Computed values

## fcc Al
optB88-vdW results
bulk modulus B: 69 GPa
observed: bulk modulus 70 GPa

## Zr3CN2 (P-3m1)
DFT (PBEsol) results
bulk modulus B: 256 GPa

## Sn3PbSeS3 (P4/mmm)
vdW-DF2 results
bulk modulus B: 43 GPa

## Mo3Ni2 (C2/m)
EAM (force field) results
bulk modulus B: 157 GPa